formula & functional & Sc-H distance (new bond, first product) [Å] & Mayer bond order of the new Sc-H bond in the first product & Sc Hirshfeld charge (first product) [e] & Si-Cl distance (new bond, second product) [Å] & Mayer bond index for the Si-Cl bond formed in the second product & Hirshfeld partial charge q(Si) in the second product [e] \\
\hline
the gas-phase ligand exchange ScH2Cl + SiH4 → ScH3 + SiH3Cl & ωB97X-D3(BJ) & 1.82 & 0.96 & 0.73 & 2.05 & 1.13 & 0.34 \\